1. K3Ce2HfS6 [C2/m, no. 12]: r2SCAN+rVV10 computed band gap with spin-orbit coupling 0.00 eV